Simulation summary

Ge2N2O (space group Cmc21), +2% uniaxial strain along [010] by HISS → calculated minimum direct band gap 5.462 eV
Cu2ScMg (space group Fm-3m, No. 225), +2% isotropic strain within the (111) plane by PBEsol → density of states N(E) averaged over approximately EF ± 0.2 eV 0.701 states/eV per atom, mean Fermi velocity ⟨vF⟩ 4.804 10⁵ m/s, energy relative to the unstrained structure 7.091 meV/atom, avg. in-plane stress (+ = tension) 3.445 GPa
GaIn2TeSe2 (space group P3m1, No. 156), uniaxial [11-20] strain of +1.6% by r2SCAN+D3(BJ) → lattice parameter a 4.041 Å, lattice constant c 25.23 Å, calculated density 5.392 g/cc, ⟨dNN⟩ 2.631 Å, shortest In–neighbor distance in the first coordination shell 2.599 Å, largest In–ligand distance in the first coordination shell 2.789 Å
Bi2LaO4Br (space group P4/mmm, No. 123) by PET-OMAD-S (machine-learned potential) → cell volume per atom 18.2 Å³/atom